Computed values

Ba2ZnNAs (space group P2_1/m) was studied in PET-OMAD-S (machine-learned potential), where its shear modulus (Hill average) equals 25.18 GPa, its Young's modulus (Hill average) equals 63.65 GPa, its Poisson's ratio (Hill average) equals 0.264, its longitudinal speed of sound in a polycrystal equals 3.742 km/s, its transverse speed of sound in a polycrystal equals 2.119 km/s and its elastic Debye temperature equals 238.6 K.
L12 TaIr3 (space group Pm-3m) was studied in PET-MAD-S 1.6 (machine-learned potential), where its shear modulus (Hill average) equals 208.9 GPa, its Young's modulus (Hill average) equals 499.3 GPa, its elastic constant C11 equals 498.2 GPa, its elastic constant C12 equals 160.4 GPa, its elastic constant C44 equals 240.7 GPa and its Poisson's ratio (Hill average) equals 0.195.